r2SCAN+rVV10 run on Ba2NF in R-3m finished: average volume per atom = 22.5 Å^3/atom
r2SCAN, of the electrons alone, at long wavelengths run on NaAs3F10 in P63 finished: RI = 1.496, birefringence = 0.092